DFT results

* AgCd2GaSe4 (space group I-4, No. 82): HLE17 electron effective mass 0.13 electron masses